First-principles data

Task: estimate the DFT-r2SCAN result for HfCo2Cu (P4/mmm).
Answer: E_form -0.10 eV atom⁻¹

Q: What does DFT-HSE06 give for TaNb5Ru2 (I4/mmm)?
A: The E_form is -0.30 eV atom⁻¹.